Calculated properties

Within PBEsol, GaMg4Pt2Si (space group No. 187) (remark: without LO-TO splitting) is found to have a highest-frequency Γ mode without LO–TO splitting of 331 cm-1.